Calculations on YCu2Ni2In in P-4m2 (2 + 2 superlattice) with vdW-DF-cx yield a density of states within about 0.4 eV of the Fermi energy of 0.657 states/eV per atom.

With BLYP, we obtain for orthorhombic ScWFe in Imma, orthorhombic a density of states within about 0.4 eV of the Fermi energy of 0.857 states/eV per atom, a near-EF spin polarization of -8.02 % and a largest on-site spin moment of 0.673 μ_B.

Calculations on Ta2WFe in P4/mmm with LDA yield a density of states within about 0.4 eV of the Fermi energy of 0.759 states/eV per atom, a near-EF spin polarization of 10.45 %, an arithmetic mean of the Voigt and Reuss shear moduli of 83.15 GPa, a Young's modulus E in the Hill approximation of 225.6 GPa, an elastic stiffness coefficient c11 of 396.8 GPa and an elastic stiffness coefficient c12 of 208.0 GPa.

With SCAN, we obtain for YIrAs in I41md a density of states within about 0.4 eV of the Fermi energy of 0.484 states/eV per atom.

Calculations on HfTiCu3 in P21/m (2 + 2 superlattice) with GGA-PBEsol yield a density of states within about 0.4 eV of the Fermi energy of 0.511 states/eV per atom, a near-EF spin polarization of 2.06 % and a largest on-site spin moment of 0.217 μ_B.

With GGA-PBEsol, we obtain for YSiGe in P6/mmm (3 + 3 superlattice) (remark: doubtful) a density of states within about 0.4 eV of the Fermi energy of 0.538 states/eV per atom.

Calculations on La4GePTe2 in Cmmm with r2SCAN+SOC yield a density of states within about 0.4 eV of the Fermi energy of 0.332 states/eV per atom.

With r²SCAN, we obtain for tetragonal LaNb2Si2C in P4/mmm, tetragonal a density of states within about 0.4 eV of the Fermi energy of 0.531 states/eV per atom.

Calculations on monoclinic CoIr2PdGe4 in Pm, monoclinic with BLYP yield a density of states within about 0.4 eV of the Fermi energy of 0.396 states/eV per atom.

With r²SCAN, we obtain for tetragonal Nb2Ni3 in P4/nmm, tetragonal a density of states within about 0.4 eV of the Fermi energy of 0.608 states/eV per atom.

Calculations on TaNbPd2 in Pccm (2 + 2 superlattice) with MVS yield a density of states within about 0.4 eV of the Fermi energy of 0.678 states/eV per atom.

Calculations on tetragonal BaPtRuGe2 in I-4m2, tetragonal with r²SCAN yield a density of states within about 0.4 eV of the Fermi energy of 0.301 states/eV per atom.

Calculations on tetragonal CaLaTeSe in P4mm, tetragonal (m/n superlattice, m = 2, n = 2) with HSE06 yield a density of states within about 0.4 eV of the Fermi energy of 0.301 states/eV per atom.

Calculations on tetragonal BaCo2Ga2 in I4/mmm, tetragonal with r²SCAN yield a density of states within about 0.4 eV of the Fermi energy of 0.652 states/eV per atom.

With rSCAN, we obtain for rhombohedral NbWB4 in R3m, rhombohedral (m/n superlattice, m = 1, n = 1) a density of states within about 0.4 eV of the Fermi energy of 0.233 states/eV per atom.

With r²SCAN, we obtain for cubic Rh3Sn in Pm-3m, cubic a density of states within about 0.4 eV of the Fermi energy of 1.000 states/eV per atom.

With BEEF-vdW, we obtain for orthorhombic Ta6WIr5 in Cmmm, orthorhombic a density of states within about 0.4 eV of the Fermi energy of 0.918 states/eV per atom.

Calculations on orthorhombic Ca2Al2Ga2SnGe in Cmm2, orthorhombic (m/n superlattice, m = 2, n = 2) with r²SCAN yield a density of states within about 0.4 eV of the Fermi energy of 0.401 states/eV per atom.

Calculations on Pd4Ag2ZnHg in P4/mmm (1 + 1 superlattice) with LDA yield a density of states within about 0.4 eV of the Fermi energy of 0.277 states/eV per atom.

With mTASK, we obtain for orthorhombic Zr3GaN in Cmcm, orthorhombic a density of states within about 0.4 eV of the Fermi energy of 0.471 states/eV per atom.

With LDA, we obtain for orthorhombic Zr2SnPt in Amm2, orthorhombic (m/n superlattice, m = 1, n = 1) a density of states within about 0.4 eV of the Fermi energy of 0.953 states/eV per atom.

With LAK, we obtain for orthorhombic cobalt monosilicide (CoSi) in Pnma, orthorhombic a density of states within about 0.4 eV of the Fermi energy of 0.438 states/eV per atom.

With r²SCAN, we obtain for half-Heusler TmPtSb a density of states within about 0.4 eV of the Fermi energy of 1.654 states/eV per atom, a near-EF spin polarization of -84.49 % and a largest on-site spin moment of 1.667 μ_B.

Calculations on orthorhombic ZrIr2Si in Cmcm, orthorhombic with vdW-DF-cx yield a density of states within about 0.4 eV of the Fermi energy of 0.568 states/eV per atom.

With WC, we obtain for tetragonal ZrTiSi in P4/nmm, tetragonal (m/n superlattice, m = 1, n = 1) a density of states within about 0.4 eV of the Fermi energy of 0.853 states/eV per atom.

Calculations on orthorhombic Ta2NiRh in Pmm2, orthorhombic (m/n superlattice, m = 1, n = 1) with LDA yield a density of states within about 0.4 eV of the Fermi energy of 0.954 states/eV per atom.

Calculations on Ti3Sn in Pm-3n with GGA-PBEsol yield a density of states within about 0.4 eV of the Fermi energy of 1.500 states/eV per atom.

Calculations on trigonal PdPt2NiSi2 in P3m1, trigonal with BEEF-vdW yield a density of states within about 0.4 eV of the Fermi energy of 0.310 states/eV per atom.

With rMS-RPBEl, we obtain for orthorhombic HfSnPb in Amm2, orthorhombic (m/n superlattice, m = 1, n = 1) a density of states within about 0.4 eV of the Fermi energy of 0.414 states/eV per atom.

Calculations on PdCu4Au2 in P-4m2 with TASK yield a density of states within about 0.4 eV of the Fermi energy of 0.266 states/eV per atom.

With HLE17, we obtain for Fe6Al2N in P4/mmm a density of states within about 0.4 eV of the Fermi energy of 0.661 states/eV per atom, a near-EF spin polarization of -56.33 % and a largest on-site spin moment of 2.575 μ_B.

Calculations on rhombohedral BaSrFeRuO6 in R-3m, rhombohedral (m/n superlattice, m = 2, n = 2) with LDA yield a density of states within about 0.4 eV of the Fermi energy of 0.597 states/eV per atom, a near-EF spin polarization of 37.65 % and a largest on-site spin moment of 3.600 μ_B.